Task: estimate the r2SCAN-L result for Sc3InC (scandium indium carbide) (R-3m) (remark: doubtful: the average over energy may be far from the value at the Fermi level itself, and can even change the other way).
Answer: electronic density of states near the Fermi level (within about 0.4 eV) 0.251 states/eV per atom

Task: estimate the PBEsol result for La2PdAu3Ge4 (lanthanum palladium gold germanide) (P4mm).
Answer: electronic density of states near the Fermi level (within about 0.4 eV) 0.386 states/eV per atom